{"compound": "CsLuTi2O6", "space_group": "Amm2", "system": "at 1.5 GPa", "method": "DFT-r2SCAN", "electron band mass [mₑ]": 1.71}
{"compound": "GeSn5N8", "space_group": "Pm", "system": "biaxially strained by +1% in the (001) plane", "method": "DFT-PBE", "distance from Ge to its farthest first-shell neighbor [Å]": 1.979, "ε⊥ (normal to the (001) plane) [%]": -0.828}
{"compound": "Sr2ZrSnO6", "space_group": "Pmm2", "system": "on the lattice of Ca2ZrSnO6", "method": "DFT-PBEsol", "remark": "doubtful", "harmonic mean of the directional hole effective masses [mₑ]": 1.732}
{"compound": "Sc2CuS3Se", "space_group": "P-6m2", "method": "PBE+D3(BJ)", "electronic DOS in a window of about ±0.2 eV centered on the Fermi energy [states/eV per atom]": 0.325, "degree of spin polarisation around EF [%]": -44.26, "max. atomic spin moment ms [μ_B]": 0.152}
{"compound": "HgIn2S4 (mercury thioindate)", "space_group": "P-42m", "method": "DFT (LDA)", "calculated VBM–CBM gap [eV]": 0.96, "experiment": "HgIn2S4 (spinel, Fd-3m): band gap 2.0 eV (300 K, direct, optical)"}
{"compound": "Ba4Se3O", "space_group": "Pm-3m", "method": "DFT-PBE", "K0 [GPa]": 39}
{"compound": "Mn", "space_group": "Fm-3m", "method": "DFT-PBEsol", "C44 [GPa]": 187.6, "polycrystalline Poisson's ratio ν (Hill average)": 0.306, "vL (polycrystal) [km s⁻¹]": 7.500, "speed of sound (shear waves, polycrystal) [km s⁻¹]": 3.964, "Debye temperature ΘD from the average sound velocity [K]": 605.3, "experiment": "Mn (A12, I-43m): longitudinal speed of sound 5560 m/s, transverse speed of sound 3280 m/s; Mn (cubic): Poisson's ratio 0.24; Mn (cubic, I-43m): Debye temperature 400 K (mean value)"}
{"compound": "Ba2ZnMoO6", "space_group": "Fm-3m", "method": "HSE06@PBE", "calculated VBM–CBM gap [eV]": 4.14}